DFT results

Within PBEsol ΔSCF on r²SCAN+rVV10 geometries, a surface Hf atom (bonded to 6 O, and to C of the adsorbate; 1.4 Å below the adsorbate-free surface's top heavy atom) beside intact adsorbed Pt(MeCp)Me3 on clean (-111)-oriented monoclinic HfO₂ surface (coverage 0.76 × 10¹⁴ cm⁻²) (remark: its lab check passed, but had no case like this; its calibration, in a metal, may not carry over; less sure for a transition metal in a compound) is found to have a Hf 4f7/2 BE (vs. E_vac of the adsorbate-free surface, one-point calibration to experiment) of 21.30 eV.